Calculated properties

[r²SCAN+rVV10] LiSnSi3P4 (C2/m): energy of formation = -0.26 eV per atom